DFT results

r2SCAN predicts that PbMn₂Cl₆(11-20) in P-31m (t_film = 6.4 Å) (remark: doubtful: the result may have an error that comes from the set-up or the analysis) has a largest spin moment on one atom of 4.476 μB.

HLE16 gives BaSrLaFeO₆ in F-43m (remark: not the ground state) a largest spin moment on one atom of 2.977 μB.